compound  symmetry  case  theory  remark  result
monoclinic HfO₂  -  Zr_{Hf}, charge -1, spin 1/2, about C1 symmetry, nucleus: Hf with 7 O at 2.04 to 2.26 Å, 3.41 Å from the atom with the most spin  hybrid DFT (HSE06)  hardly checked against measurements for such a metal; the orbital term is left out, and may be large; the isotropic part lacks core polarization  isotropic component of the ¹⁷⁷Hf hyperfine tensor 6.93 MHz; ¹⁷⁷Hf anisotropic hyperfine parameter b (A∥ = a + 2b) 0.20 MHz
pristine iridium (111) substrate  -  surface Ir atom (bonded to 9 Ir, and to C of the adsorbate; 0.1 Å above the adsorbate-free surface's top heavy atom; one of 2 alike) beside reacted GaMe3 (split into CH3Ga (on Ir) and 2 × CH3 (on Ir)), surface coverage 0.98 nm⁻²  r2SCAN ΔSCF on r2SCAN+rVV10 geometries  its lab check passed, but had no case like this; other products may be lower  Ir 4f7/2 core-level binding energy relative to EF (calibrated against one experimental peak) 60.49 eV; iridium 4f7/2 core-electron binding energy shift (ΔCEBE) from the same level in the substrate -0.32 eV; Ir 4f7/2 XPS shift due to initial-state effects, measured from the substrate's own peak -0.42 eV; screening component of the substrate-referenced iridium 4f7/2 binding-energy shift 0.10 eV
gas-phase reaction SiCl2(OH)2 → SiCl(OH)2 + Cl  -  -  CCSD(T)//PBE0-D3(BJ)  -  bond dissociation enthalpy, ΔH_298 476.8 kJ mol⁻¹
amorphous oxide with a metal composition of In:Ga:Zn = 1:3:6  -  Zn atom (neighbours O at 1.95, 2.04, 2.10 and 2.28 Å; nearest metal Zn at 2.78 Å; 1.68 Å from the defect) at an O vacancy (charge +1; the missing O was bonded to 1 Ga and 3 Zn; nearest metals Zn at 1.7 Å, Zn at 1.7 Å, Zn at 2.5 Å, Ga at 2.8 Å and Zn at 3.1 Å)  HSE06 on r2SCAN geometries  a learned potential made the glass; this form is never the stable one in HSE06  s-like net spin within the atom's PAW radius 0.051 electrons; p-electron spin moment of the atom within its PAW sphere 0.042 electrons; spin-up minus spin-down d occupation in the atom's PAW sphere 0.008 electrons
a 6-atom Ni cluster on TiN(111), with a full layer of O in the places of the next N  -  unreacted with the surface  RPBE  the same calculation in r2SCAN+rVV10 missed its lab check; an idealized termination  energy of the heaped or upright form less the flat-lying form -0.68 eV
D022 VNi₃  No. 139  monocrystalline, zero surface specularity, mean over crystallographic orientations  r2SCAN + a Boltzmann size-effect model  not checked against measurements; its bulk resistivity comes from a calculation that missed its lab check  295 K resistivity of a 5 nm-thick film 25.3 micro-ohm cm; 295 K resistivity of a 10 nm-thick film 19.4 micro-ohm cm; 295 K resistivity of a 20 nm-thick film 16.3 micro-ohm cm; 295 K resistivity of a 50 nm-thick film 14.5 micro-ohm cm
polar orthorhombic (Pca21) Hf₀.₅Zr₀.₅O₂ with Al on 6.25% of the cation sites and compensating vacancies on 1.56% of the O sites  -  (001) thin film under -1% epitaxial strain, equal biaxial, one Hf₁₅Zr₁₅Al₂O₆₃ SQS supercell, single-domain, Cartesian 1 along the longest lattice vector of the polar cell, 3 along +P with fluorite as the zero of polarization  DFT (LDA)  not checked against measurements  elastic modulus C11 403 GPa; elastic modulus C22 411 GPa; elastic modulus C33 422 GPa; elastic modulus C23 150 GPa; elastic modulus C13 133 GPa; elastic modulus C12 177 GPa
the reaction H2O* + Cl* → HCl* + OH* on Ni-terminated δ-Ni2Si(100) (axes b < a < c)  -  -  optB88-vdW//rev-vdW-DF2  the same calculation in rev-vdW-DF2 missed its lab check; a lower minimum lies just before the saddle; the top lies below the separated reactants or products  activation barrier from reactants adsorbed at infinite separation 0.66 eV
a-As₂Se₃  -  reaction As-Se + H2O → As-OH + H-Se of one molecule with one As-Se bond, breaking one 2.52 Å bond, chosen for its low saddle-point energy, between an attacked As with 3 Se ligands and a leaving Se linking 2 As at an angle of 87°  PBE0-D3(BJ) on r2SCAN+rVV10 geometries  barely checked against measurements; a learned potential made the glass; probably about 0.2 eV too low, to judge by coupled cluster on molecules  barrier to reaction from the molecule's energetically most favourable state beside the bond 0.71 eV
stepped silicon (001)-(2×1) surface, nonrebonded SB edge structure, all other surface sites capped by H  -  reaction PH2* + H* → PH* + H2(g) (elimination from an adsorbed fragment; the group's H leaves with the other site's H, and its P atom bonds to that site) at two neighbouring atoms of a step's edge (Si-PH2 and Si-H), periodic surface cell, 4.73 nm²  HSE06-D3(BJ)//r2SCAN+rVV10 with a CCSD(T) cluster correction  not checked against measurements  energy change of reaction, final state = separated products 1.24 eV; energy of reaction to the adsorbed products (desorption not included) 1.18 eV; desorption energy of the gaseous product 0.07 eV
gas-phase reaction Ru(Me-amd)2(CO)2 + NH3 → Ru(NH2)(Me-amd)(CO)2 + HMe-amd  -  Me-amd: N,N'-dimethylacetamidinato  transition-state theory on ωB97M-V//PBE0-D3(BJ)  not checked against measurements; the saddle lies below the separated products; the reactants first form a complex; the barrier from the reactants' complex may be much higher  log10 k_eff (s⁻¹) per molecule at 100 Pa co-reactant pressure and 200 °C -4.3; log10 k_eff (s⁻¹) per molecule at 100 Pa co-reactant pressure and 300 °C -1.8; log10 k_eff (s⁻¹) per molecule at 100 Pa co-reactant pressure and 400 °C -0.1
the gas-phase ion-pair formation e⁻ + SiClI2 → SiClI⁺ + I⁻ + e⁻  -  -  CCSD(T)//ωB97X-D3(BJ)  not checked against measurements  thermochemical threshold at 0 K 7.54 eV
reaction AlH3(N(CH3)3)* → AlH2(N(CH3)3)* + H* on Al-terminated θ-CuAl2(001) precovered with 1.1 acac per nm²  -  1.83 nm² cell, acac: acetylacetonate  rev-vdW-DF2  this method missed its lab check on clean surfaces' barriers; the clean surface's cell may differ in width  transition-state destabilisation relative to the clean surface, both energies referenced to the gas (positive = less stable) 0.01 eV
Ge-Si bond breaking by HF(aq) plus H₃O⁺(aq) in SiGe modeled as a Ge(SiH₃)(OH)₂-SiH₃ cluster  -  3 more waters included explicitly, 1 mol dm⁻³ etchant with its components already associated, proceeds associatively  ωB97M-V/SMD//B3LYP-D4  this method missed its lab check; ωB97M-V's barriers for Ge and SiGe are far above those from measured etch rates  Δ‡G at 25 °C (greatest increase from the reactants or any preceding local minimum) 161.9 kJ mol⁻¹; per-bond log10 TST rate (rate in s⁻¹) for 1 M preassociated etchant at T = 25 °C -15.6
amorphous oxide with a metal composition of In:Ga:Zn = 4:2:3  -  O atom (of a hydroxyl; neighbours Zn at 2.09 Å (which has 5 O), In at 2.18 Å (6 O), In at 2.34 Å (6 O); H at 0.994 Å; 0.99 Å from the defect) at interstitial H (charge +1; as a hydroxyl; nearest metals Zn at 2.3 Å, In at 2.6 Å, In at 2.6 Å, Zn at 2.6 Å and In at 3.0 Å)  DFT (r2SCAN)  not checked against measurements; a learned potential made the glass; the structure isn't a minimum in HSE06; includes a lasting rearrangement of the glass; without the cell's charged background, about 0.2 eV higher per unit of positive charge; with the core hole its sign may differ  ΔEB(O 1s, initial state) with respect to the pristine-film O average 0.53 eV; initial-state contribution to the O 1s binding energy shift, referenced to the same atom with no defect present 0.62 eV
reaction HCl* → Cl* + H* on Si-terminated TiSi(210) (axes b < c < a)  -  -  harmonic transition-state theory on r2SCAN+rVV10//rev-vdW-DF2  the same calculation in rev-vdW-DF2 missed its lab check on barriers; the saddle is mainly another motion than the bond's breaking  200 °C forward rate constant, log10(k/s⁻¹) 12.8; 300 °C forward rate constant, log10(k/s⁻¹) 12.8; 400 °C forward rate constant, log10(k/s⁻¹) 12.8; log₁₀(k_−1/s⁻¹), reverse step, per site with θ = 1 for each reacting adsorbate, T = 300 °C 2.5; common logarithm of the reaction probability per molecule striking the surface from the gas at 300 °C 0.0
clean (110) surface of molybdenum  -  pentanenitrile adsorbed, simulation cell cross-section 1.12 nm²  transition-state theory on r2SCAN+rVV10  -  Arrhenius Ea for molecular desorption at 250 °C 3.74 eV; base-10 logarithm of the Arrhenius A factor for non-dissociative desorption in s⁻¹ at 250 °C 18.8; log10(k_des/s⁻¹) for molecular desorption at 150 °C -25.8; log10(k_des/s⁻¹) for molecular desorption at 250 °C -17.3; log10(k_des/s⁻¹) for molecular desorption at 350 °C -11.5; log10(k_des/s⁻¹) for molecular desorption at 450 °C -7.4
SiCl2F adsorbed on Si-terminated Mo5Si3(110)  -  -  rev-vdW-DF2  this method missed its lab check  formation energy referenced to gas-phase HF, SiH₄, HCl and H₂ -3.92 eV
perovskite SrTiO₃ with 1 Al_Ti and 1 Ta_Ti substitutions in 8 formula units  -  lowest-energy config. found, stress = 0, SG Pm, pseudocubic a ≤ b ≤ c, single domain, 0 K, const. strain  DFT (PBEsol)  the same calculation in r2SCAN+rVV10 missed its lab check; a very soft mode makes the permittivity uncertain along one axis; functionals disagree over twofold along one direction; the cell is polar, so this may be a frozen ferroelectric's response; omits the quantum motion that keeps real SrTiO3 non-polar  lowest principal static k-value 90.4; middle eigenvalue of ε_static 103; static relative permittivity εr (maximum principal value) 490
4H-SiC  -  Feᵢ, M_tot = 3 μ_B at q = +1, M_tot = 2 μ_B at q = 0, metastable state at q = +1  HSE06 + one-dimensional multiphonon theory  from an extrapolated curve; other routes probably dominate; such values missed their lab check badly, and real capture can be far faster  σp (direct multiphonon, 150 K, q = 0) 4.8e-23 cm²; σp (direct multiphonon, 450 K, q = 0) 1.9e-22 cm²; hole capture coefficient Cp at 300 K by direct multiphonon capture, initial charge state 0 6.7e-16 cm³/s; apparent activation energy Eσ for hole capture at charge 0, from the cross-section near 300 K 0.04 eV
free pair of neutral chlorine and silver atoms  -  energetically lowest electronic state obtained  scalar-relativistic r2SCAN  -  ε_HOMO(R = 0.25 Å) -8.00 eV; ε_HOMO(R = 0.3 Å) -6.80 eV; ε_HOMO(R = 0.35 Å) -7.17 eV; ε_HOMO(R = 0.4 Å) -3.65 eV; ε_HOMO(R = 0.45 Å) -3.18 eV; ε_HOMO(R = 0.5 Å) -2.92 eV
amorphous SiO₂ with 4.1 OH/nm²  -  reaction [C4H10O3P]* + Ru(chd)(CO)3 → [C4H10O3P]Ru(chd)(CO)2* + CO (Ru(chd)(CO)3 = tricarbonyl(1,3-cyclohexadiene)ruthenium) at a full inhibitor layer of butylphosphonic acid (bound by BuPO3H2 + OH* → PC4H10O3* + H2O; 3.4 per nm²), less one molecule per cell,, 1.45 nm² supercell, gas pressure 10 Pa  transition-state theory on ωB97M-V//r2SCAN+rVV10  not checked against measurements; no saddle was found; one patch of a glass that a learned potential made; the products lie above the transition state; the slab has a lower form; with estimated vibrations  log10 of the net rate per site in s⁻¹ at 150 °C, ignoring competing reactions -5.5; log10 of the net rate per site in s⁻¹ at 250 °C, ignoring competing reactions -4.4; log10 of the net rate per site in s⁻¹ at 350 °C, ignoring competing reactions -3.7
surface step TaBr₂* + H* ⟶ TaBr* + HBr* on TaSi₂(101̄2) terminated by Si  -  -  rev-vdW-DF2  this method puts whole depositions too far uphill  reaction energy for separately adsorbed reactants and products 1.46 eV
polar orthorhombic (Pca21) HfO₂ with Mg on 6.25% of the cation sites and compensating vacancies on 3.12% of the O sites  -  (001) epitaxial film, 0% biaxial strain, alloy modeled by one Hf₃₀Mg₂O₆₂ SQS  r2SCAN+rVV10  not checked against measurements  direction-averaged clamped-strain static permittivity 20.7; ε⊥ (static, normal to the film plane, fixed strain) 22.3; ⟨ε∞⟩ 4.59; εa at fixed strain (static, long axis) 18.3; static dielectric constant along b at fixed strain 21.5; κ along the polar axis c (static, fixed strain) 22.3